Simulation summary

Task: estimate the r2SCAN on r2SCAN+rVV10 geometries result for a surface Ru atom (bonded to 9 Ru, and to W of the adsorbate; level with the adsorbate-free surface's top heavy atom) beside the adsorbed product of the step WF6 → WF5* + F* on Ru(0001) (clean surface) (adsorbate coverage of 0.99 per nm²) (remark: the product may have lower forms).
Answer: ground-state q_Bader(Ru) -0.20 e and Bader atomic charge q(Ru) in the core-hole final state, hole charge counted -0.49 e